We ran HSEsol on the ScInN2 (110) surface (P4/mmm) (9.1-Å-thick slab) and found that its calculated energy gap is 0.9 eV.
When PtHg2GaPb2 (R-3m) is calculated with DFT-PBE (remark: without LO-TO splitting), the highest-frequency Γ mode without LO–TO splitting is 114 cm^-1.
When the F_O defect (next to 1 Hf and 1 Pb) in Ba2PbHfO6 (P4/mmm) (on 1 of 24 sublattice sites) is calculated with r²SCAN+rVV10, the substitutional energy is -0.9 eV.
We ran DFT-PBE on the Fe3Ni2 (110) surface (C2/m) (3.7-Å-thick slab) and found that its WF is 4.2 eV.
We ran DFT-PBE on the GaAl4As4Sb (11-20) surface (R3m) (4.1-Å-thick slab) and found that its average distance from each atom to its closest neighbor is 2.446 Å, its geometric slab thickness excluding atomic radii is 3.057 Å and its min. internuclear distance is 2.418 Å.
When an ultrathin sheet of Al3GaTe2SeS is calculated with PBEsol+D3 (remark: doubtful), the valence band maximum below the vacuum level is 5.7 eV.
We ran DFT-PBEsol on the Sn_Al defect in RuAl2 (P4/mmm) (on 1 of 16 sublattice sites) and found that its cell parameter a is 4.208 Å, its lattice parameter c is 2.850 Å, its mean distance between the dopant and its 10 nearest neighbours is 2.835 Å and its volume change per atom is 1.693 %.
When a neutral Rh-on-Ru antisite in Ru2RhNiAl4 (R-3m) (32-atom cell) is calculated with DFT-PBEsol, the average DOS within approximately ±0.4 eV of the Fermi level is 0.231 states/eV per atom.
We ran DFT-r2SCAN on the In4GaP5 (11-20) surface (R3m) (4.1-Å-thick slab) and found that its average distance from each atom to its closest neighbor is 2.428 Å, its geometric slab thickness excluding atomic radii is 2.612 Å and its min. internuclear distance is 2.282 Å.
When TaNbP2 (Cm) is calculated with DFT-PBEsol, the cell parameter a is 11.77 Å, the lattice parameter b is 3.309 Å and the lattice parameter c is 9.956 Å.
We ran DFT-PBE on a sheet of SbN and found that its calculated energy gap is 1.8 eV.
When the AlBN2 (010) surface (Cm) (4.0-Å-thick slab) is calculated with HSE06@PBE, the conduction band minimum below the vacuum level is 3.2 eV.